Crystal  System  Method  Remark  Result
missing oxygen atom in amorphous In-Ga-Zn oxide with In, Ga and Zn in the atomic ratio 5:1:3  168-atom supercell, sample 2  DD-PBE0 + transition-state theory with r²SCAN prefactors  a learned potential made the glass; not checked against measurements; corrected for the glass's own relaxation  Ea from an Arrhenius fit of the defect diffusivity over 100–400 °C, charge state +2 1.34 eV; lg(D0 / cm² s⁻¹), charge state +2, Arrhenius fit over 100–400 °C -1.0
hydrogen interstitial (H_i) in amorphous In-Zn oxide with In:Zn = 1:2  156-atom supercell, sample 3  HSE06 (relaxed in HSE06) + transition-state theory with r²SCAN prefactors  a learned potential made the glass; the activation energy is too high, to judge by measurements  Ea from an Arrhenius fit of the defect diffusivity over 100–400 °C, charge state +1 1.10 eV; lg(D0 / cm² s⁻¹), charge state +1, Arrhenius fit over 100–400 °C -1.6
hydrogen interstitial in a-SnO2  156-atom supercell, sample 3  HSE06 (relaxed in HSE06) + transition-state theory with r²SCAN prefactors  a learned potential made the glass; the activation energy is too high, to judge by measurements on In-Ga-Zn oxides  Ea from an Arrhenius fit of the defect diffusivity over 100–400 °C, charge state +1 1.09 eV; lg(D0 / cm² s⁻¹), charge state +1, Arrhenius fit over 100–400 °C -2.5
interstitial H in amorphous In-Hf oxide (In:Hf = 5:1)  155-atom sample no. 5  HSE06 (relaxed in HSE06) + transition-state theory with r²SCAN prefactors  a learned potential made the glass; the activation energy is too high, to judge by measurements on In-Ga-Zn oxides  Ea from an Arrhenius fit of the defect diffusivity over 100–400 °C, charge state +1 1.03 eV; lg(D0 / cm² s⁻¹), charge state +1, Arrhenius fit over 100–400 °C -1.4
interstitial H in amorphous In-Ga-Zn-O with an In:Ga:Zn atomic ratio of 2:2:1  168-atom supercell, sample 6  HSE06 + transition-state theory with r²SCAN prefactors  a learned potential made the glass; the activation energy is too high, to judge by measurements; corrected for the glass's own relaxation  Ea from an Arrhenius fit of the defect diffusivity over 100–400 °C, charge state +1 1.09 eV; lg(D0 / cm² s⁻¹), charge state +1, Arrhenius fit over 100–400 °C -1.8
interstitial H in amorphous In-Mg oxide (In:Mg = 5:1)  145-atom sample no. 3  r²SCAN + transition-state theory  a learned potential made the glass; the activation energy is too high, to judge by measurements on In-Ga-Zn oxides  Ea from an Arrhenius fit of the defect diffusivity over 100–400 °C, charge state +1 1.22 eV; lg(D0 / cm² s⁻¹), charge state +1, Arrhenius fit over 100–400 °C -1.1
interstitial H in amorphous In-Ga-Zn-O with an In:Ga:Zn atomic ratio of 1:2:1  171-atom supercell, sample 8  HSE06 (relaxed in HSE06) + transition-state theory with r²SCAN prefactors  a learned potential made the glass; the activation energy is too high, to judge by measurements  Ea from an Arrhenius fit of the defect diffusivity over 100–400 °C, charge state +1 1.44 eV; lg(D0 / cm² s⁻¹), charge state +1, Arrhenius fit over 100–400 °C -1.2
hydrogen interstitial (H_i) in amorphous In-Ga oxide with In:Ga = 1:2  180-atom supercell, sample 1  DD-PBE0 + transition-state theory with r²SCAN prefactors  a learned potential made the glass; the activation energy is too high, to judge by measurements  Ea from an Arrhenius fit of the defect diffusivity over 100–400 °C, charge state +1 1.28 eV; lg(D0 / cm² s⁻¹), charge state +1, Arrhenius fit over 100–400 °C -2.0